AlGa2Sb3S9, 2D sheet by PBEsol => average distance from each atom to its closest neighbor 2.498 Å, thickness d from the bottommost to the topmost atom 6.065 Å, unit-cell parameter a 6.370 Å, mean radius of the first coordination shell around the sulfur site 2.619 Å
iron(II) sulfide, 2D sheet, uniaxial strain ε_yy = -0.75%, y in-plane and ⊥ shortest lattice vector by PBEsol => average distance from each atom to its closest neighbor 2.153 Å, thickness d from the bottommost to the topmost atom 2.446 Å, minimum distance from S to its nearest neighbors 2.153 Å, maximum distance from S to its first-shell neighbors 2.159 Å, in-plane strain perpendicular to the loading direction 0.509 %
Ag2PbGeS4 (C2/m), on the lattice of Na2PbGeS4 by PBE => average distance from each atom to its closest neighbor 2.724 Å, average Ag-site bond length (6 nearest neighbors) 2.850 Å
MnAl2Te4 (I-42m), +5.4% shear strain between [001] and [100] by PBE => average distance from each atom to its closest neighbor 2.663 Å, minimum distance from Mn to its nearest neighbors 2.704 Å, maximum distance from Mn to its first-shell neighbors 2.727 Å
SiCO4 (P2_1), (001) plane strained biaxially by +2.4%, remaining dimensions unchanged by PBEsol => average distance from each atom to its closest neighbor 1.456 Å, minimum distance from O to its nearest neighbors 1.372 Å, maximum distance from O to its first-shell neighbors 1.630 Å
ordered In0.5Sc0.5N (P3m1), at the lattice parameters of InAlN2 by LDA => average distance from each atom to its closest neighbor 2.003 Å, average Sc-site bond length (4 nearest neighbors) 1.990 Å
Al3Ta3N8 (Pm), (001) plane strained biaxially by +1.5%, remaining dimensions unchanged by PBEsol => average distance from each atom to its closest neighbor 1.909 Å, minimum distance from N to its nearest neighbors 1.851 Å, maximum distance from N to its first-shell neighbors 2.217 Å
L12 TiPt3, (110) plane strained biaxially by +1%, remaining dimensions unchanged by PBEsol => average distance from each atom to its closest neighbor 2.756 Å, minimum distance from Ti to its nearest neighbors 2.756 Å, maximum distance from Ti to its first-shell neighbors 2.784 Å